According to PBE0-D3(BJ)//ωB97X-D3(BJ), the protolytic cleavage of a ligand from InCl3 by HN(CH3)2 yielding In(N(CH3)2)Cl2 and HCl in the gas phase has a ΔHr(T = 298 K) of 88.2 kJ mol⁻¹. At the PBE0-D3(BJ)//ωB97X-D3(BJ) level, the gas-phase reaction ScH2Cl + H2 → ScH3 + HCl (remark: the same calculation in ωB97M-V missed its lab check on transition metals' reaction enthalpies) shows a ΔHr(T = 298 K) of 219.3 kJ mol⁻¹. At the r2SCAN-D4//ωB97X-D3(BJ) level, gas-phase Pt(acac)2 + NH2 -> Pt(CH3C(O)CHC(CH2)O)(acac) + NH3 (acac: acetylacetonate) (remark: the same calculation in ωB97M-V missed its lab check on transition metals' reaction enthalpies) shows a ΔHr(T = 298 K) of -61.5 kJ mol⁻¹. According to PBE0-D3(BJ)//ωB97X-D3(BJ), the gas-phase oxidative addition of SiH4 to CoH(PF3)3 to form CoH2(SiH3)(PF3)3 (remark: the same calculation in ωB97M-V missed its lab check on transition metals' reaction enthalpies) has a ΔHr(T = 298 K) of -121.7 kJ mol⁻¹. According to r2SCAN-D4//ωB97X-D3(BJ), the gas-phase reaction Mo(MeCp)(CO)(NO) + Si(OH)(OSiH3)3 → MoH(OSi(OSiH3)3)(MeCp)(CO)(NO) (second reactant: a molecular model of a lone silanol; surface modeled: silica) (remark: not checked against measurements; the path may end in a higher isomer of the product) has a ΔHr(T = 298 K) of -130.7 kJ mol⁻¹. According to PBE0-D3(BJ)//ωB97X-D3(BJ), the reaction Ru(C2H5)(C5H5)(CO)2 + BCl3 → RuCl(C5H5)(CO)2 + BCl2CH2CH3 in the gas phase (remark: not checked against measurements) has a ΔHr(T = 298 K) of -33.7 kJ mol⁻¹. At the PW6B95-D3(BJ)//ωB97X-D3(BJ) level, the gas-phase protolysis NbCl5 + CH3C(O)OH → Nb(CH3C(O)O)Cl4 + HCl (remark: the same calculation in ωB97M-V missed its lab check on transition metals' reaction enthalpies) shows a ΔHr(T = 298 K) of -25.7 kJ mol⁻¹. At the PBE0-D3(BJ)//ωB97X-D3(BJ) level, the gas-phase abstraction Rh(EtCp)(CO)2 + O → Rh(cyclo[C(CH2CH2)CHCHCHCH])(CO)2 + OH (remark: the same calculation in ωB97M-V missed its lab check on transition metals' reaction enthalpies) shows a ΔHr(T = 298 K) of -13.7 kJ mol⁻¹. According to CCSD(T)//ωB97X-D3(BJ), the gas-phase reaction MoO2BrI + HI → MoO2I2 + HBr (remark: the same calculation in ωB97M-V missed its lab check on transition metals' reaction enthalpies) has a ΔHr(T = 298 K) of 0.2 kJ mol⁻¹. According to CCSD(T)//ωB97X-D3(BJ), the gas-phase oxygen atom transfer reaction Ru(CO)3 + N2O → RuO(CO)3 + N2 (remark: the same calculation in ωB97M-V missed its lab check on transition metals' reaction enthalpies) has a ΔHr(T = 298 K) of -287.6 kJ mol⁻¹. According to r2SCAN-D4//ωB97X-D3(BJ), the gas-phase ligand exchange WO2Cl2 + SiH(CH3)3 → WH(O)2Cl + SiCl(CH3)3 (remark: not checked against measurements) has a ΔHr(T = 298 K) of 22.0 kJ mol⁻¹. At the CCSD(T)//ωB97X-D3(BJ) level, the gas-phase abstraction Al(C2H5)3 + NH2 → Al(CH3CH)(C2H5)2 + NH3 shows a ΔHr(T = 298 K) of -60.6 kJ mol⁻¹.